DFT results

* aqueous conversion of [Ce(SO4)2(OH)(H2O)3]⁻ (distorted dodecahedral, singlet, ligand bound by 4 sulfuryl O) to [Ce(SO4)2(OH)(H2O)3]⁻ (pentagonal bipyramidal, singlet, ligand bound by 3 sulfuryl O), ligand, in any protonation state: sulfate: ωB97M-V/SMD//B3LYP-D4 with no outer waters (remark: not checked against measurements) ΔG°(25 °C) 12.8 kJ/mol
* aqueous conversion of [Zr(SO3)(OH)2(H2O)4] (dodecahedral, singlet, ligand bound by 2 O) to [Zr(SO3)(OH)2(H2O)2] (octahedral, singlet, ligand bound by 2 O), balanced by liquid water; ligand, in any protonation state: sulfite: PBE0-D3(BJ)/SMD//B3LYP-D4 with no outer waters (remark: not checked against measurements) ΔG°(25 °C) -22.0 kJ/mol
* aqueous conversion of [WO2(H2PO4)(OH)(H2O)2] (distorted octahedral, singlet, ligand bound by 1 phosphoryl O, protonated at phosphoryl O ×2) to [WO(H2PO4)(OH)3(H2O)] (octahedral, singlet, ligand bound by 1 phosphoryl O, protonated at phosphoryl O ×2), balanced by liquid water; ligand, in any protonation state: phosphate: PBE0-D3(BJ)/SMD//B3LYP-D4 with no outer waters (remark: not checked against measurements) ΔG°(25 °C) 4.6 kJ/mol
* aqueous conversion of [Hf(CO3)(OH)2(H2O)3] (pentagonal bipyramidal, singlet, ligand bound by 2 O) to [Hf(CO3)(OH)2(H2O)2] (trigonal prismatic, singlet, ligand bound by 2 O), balanced by liquid water; ligand, in any protonation state: carbonate: PBE0-D3(BJ)/SMD//B3LYP-D4 with no outer waters (remark: not checked against measurements) ΔG°(25 °C) 4.4 kJ/mol